First-principles data

According to DFT (PBE), BaSr2Ta3O9 in P4/mmm (remark: doubtful) has a density of electronic states g(E) within roughly 0.4 eV on either side of the Fermi level of 0.235 states/eV per atom. At the rev-vdW-DF2 level, MoReTe4 in #187 (at 2 GPa) shows a volume change of -5.165 %. At the DFT (LDA) level, InGaAsSb in #160 (+2% biaxial strain in the (0001) plane, other dimensions held) shows a mean nearest-neighbor separation of 2.619 Å, a smallest first-neighbour distance of indium of 2.626 Å and a longest center-to-vertex distance in the In coordination polyhedron of 2.746 Å. According to DFT (PBE), CdHgZnS3 in P3m1 has a compression modulus of 56 GPa. At the r²SCAN+rVV10 level, ZrNi5 in #216 shows a density of electronic states g(E) within roughly 0.2 eV on either side of the Fermi level of 1.033 states/eV per atom. At the hybrid DFT (HSE06) level, a sheet of SnSe2 (on the lattice of WSe2) shows a calculated VBM–CBM gap of 0.00 eV. According to DFT (PBE), Pb2ZrTiO6 in #107 has a V/N of 14.1 Å3/atom. At the DFT (PBE) level, Sc2GaAlN4 in #12 shows a ΔH_f of -1.20 eV atom⁻¹.